Simulation summary

| formula | space group | case | method | WF [eV] |
|---|---|---|---|---|
| CoNi2Sn4(001) slab | C2/m | film thickness 15.0 Å | r²SCAN | 4.15 |